First-principles data

HCOOH* → CHOH* + O* on ethylbenzene-precovered Mo(110) (1.7 molecules/nm²), 1.75 nm² cell, PhEt: ethylbenzene | harmonic transition-state theory on RPBE//rev-vdW-DF2 (remark: the search may have missed a lower arrangement of the layer; any barrier to entering the layer is left out) | log10 of the unblocked reaction probability per gas-surface encounter at 300 °C (no blocking by the layer): -4.8